{"compound": "MgZn2TeSe2", "space_group": "Cmc21", "system": "(010) surface", "method": "r2SCAN+rVV10", "IP [eV]": 5.98}
{"compound": "InF3", "space_group": "R-3c", "system": "(11-20) surface", "method": "r2SCAN", "IP [eV]": 9.99}
{"compound": "(210)-oriented CuAl2PN4 surface", "space_group": "No. 62", "method": "r2SCAN", "IP [eV]": 4.42}
{"compound": "(001)-oriented BaSrZrO4 surface", "space_group": "No. 113", "method": "r2SCAN", "IP [eV]": 3.77}